Computed values

self-consistent phonons (a learned potential corrected by r²SCAN, on DFT's structure as the potential relaxed it when warm) run on AlMnCa2O5 in Ima2, No. 46, temperature: 1000 finished: minimum static SCPH frequency in the supercell at 1000 K with a machine-learned potential corrected to r2SCAN = 72 cm^-1, static ω of the softest cell-doubling phonon (T = 1000 K, SCPH, r²SCAN-corrected ML potential) = 72 cm^-1, static ω(Γ) of the lowest optical branch at T = 1000 K (SCPH, ML potential corrected to r2SCAN) = 101 cm^-1, anharmonicity measure σ including zero-point motion at 1000 K from SCPH with an r2SCAN-corrected potential = 0.39, volume at 1000 K from SCPH with an r2SCAN-corrected machine-learned potential = 12.35 Å³ per atom, vibrational free energy F_vib at T = 1000 K (SCPH, r²SCAN-corrected ML potential) = -204.1 meV/atom